First-principles data

According to r²SCAN on HSE06 geometries, the O self-interstitial in wurtzite zinc(II) oxide (charge +1, spin 1/2, about C1 symmetry, nucleus: Zn with 4 O at 1.92 to 2.10 Å, 2.1 Å from the atom with the most spin) has a ⁶⁷Zn quadrupolar coupling constant C_Q of 41.9 MHz and a spin-up minus spin-down electron count in the atom's Voronoi cell of 0.020 electrons. According to r²SCAN on HSE06 geometries, Ga on Zn's site next to N on O's site in InGaZnO4 (P2/m) (Ga and Zn ordered in rows, charge +1, spin 1/2, on the O site with 2 Ga and 2 Zn at a mean 2.03 Å, about Cs symmetry, nucleus: Zn with 4 O at 1.93 to 2.02 Å, 2.55 Å from the atom with the most spin) has a ⁶⁷Zn quadrupolar coupling constant C_Q of 8.44 MHz and a spin-up minus spin-down electron count in the atom's Voronoi cell of 0.018 electrons.